Simulation summary

Q: What does PBEsol+D3(BJ) give for AlAs2GaInSb (space group No. 5) (remark: doubtful: it includes the strain energy of another functional's geometry)?
A: The E_mix (ref. InGaAlSb3 and InGaAlAs3, both Imm2) is 8.456 meV/atom.